Calculated properties

According to r²SCAN+D3, Li2H [R-3m] has a magnetization M of 0.00 μ_B/atom.

According to G0W0 from r²SCAN, MoZn3Ga3 [R-3m] (start: r²SCAN) has a hot-electron lifetime at 2 eV (G0W0) of 5.4 fs, a single-shot GW inelastic MFP of excited electrons at 2 eV of 3.3 nm, a hot-hole lifetime at 2 eV (G0W0) of 11.6 fs, a hole IMFP at 2 eV (G0W0) of 4.5 nm and a single-shot GW inelastic MFP of excited electrons at 5 eV of 1.8 nm.

At the DFT (r2SCAN) level, Mg4Pt7Ga6 [Im-3m] shows a volume of 16.1 A^3/atom.

According to DFT (r2SCAN), the (10-11) surface of Co3Sn2Ge [P6/mmm] has a γ_surf of 1.06 J m-2.

At the DFT (r2SCAN) level, Sc7ZrO4 [P1] shows a rigidity modulus of 64 GPa and a Young's modulus E of 163 GPa.

At the Boltzmann equation in r²SCAN level, ordered Hf0.5Zr0.5O2 [P-1] shows a fraction of the phonon thermal conductivity carried by interband tunneling at room temperature (r2SCAN BTE) of 4.00 %, a lattice thermal conductivity anisotropy ratio κ_max/κ_min at room temperature (BTE, r2SCAN) of 1.33, a lattice thermal conductivity along the least conductive direction at room temperature (BTE, r2SCAN) of 8.34 W/(m·K), a mean phonon Γ/ω (r2SCAN, 300 K) of 1.5 % and a κ_l,avg at room temperature (r²SCAN) of 9.96 W/(m·K).

According to DFT-PBEsol, the (101) surface plane of Ba2Re2O9 [P4/nmm] has a γ_surf of 0.36 J m-2.

According to DFT (r2SCAN), the (01-11) surface plane of Ti2Nb3Al [P-3m1] has a γ_surf of 2.31 J m-2.

According to Boltzmann equation in r²SCAN+rVV10, BiGeTe3 [R-3] (temperature: 300) has a directionally averaged lattice thermal conductivity κ_L at room temperature from the r2SCAN phonon BTE of 1.91 W/(m·K), a lattice thermal conductivity along the least conductive direction at room temperature (BTE, r2SCAN) of 0.77 W/(m·K), a lattice thermal conductivity anisotropy ratio κ_max/κ_min at room temperature (BTE, r2SCAN) of 3.23, a mean phonon Γ/ω at room temperature (r2SCAN BTE) of 1.44 % and a fraction of the phonon thermal conductivity carried by interband tunneling at room temperature (r2SCAN BTE) of 4.16 %.

According to hybrid DFT (HSE06), Zn2SnSiAs4 [I-4] has a magnetization M of 0.00 μ_B/atom.

At the DFT (r2SCAN) level, ZnSc8Hf4Zr2N15 [I4/m] shows a D_calc of 7.40 g/cc, a decomposition energy ΔE_d (compound minus competing phases) of 39 meV per atom, an atomisation energy per atom of 6.73 eV/atom and a total DOS at the Fermi energy of 0.18 per eV per atom.

At the r²SCAN+rVV10 level, the (131) surface plane of ordered Mg0.5Cd0.5As2 [F222] (remark: may be polar) shows a γ_surf of 0.72 J m-2.

At the DFT (r2SCAN) level, TaW3N [P4/nmm] shows a rigidity modulus of 178 GPa and a Young's modulus E of 452 GPa.

At the hybrid DFT (HSE06) level, TlAg2RhO4 [P-31m] shows a theoretical minimum direct band gap of 1.51 eV, a theoretical SOC-corrected band gap of 1.31 eV, a D_calc of 8.51 g/cc and a decomposition energy ΔE_d (compound minus competing phases) of 8 meV per atom.

At the DFT (LDA) level, Nb6SnAs [F4132] shows an E_form of -0.32 eV/atom.

According to DFT (r2SCAN), Be8GeSi2As2Se7 [P-4m2] has an E_form of -0.70 eV/atom.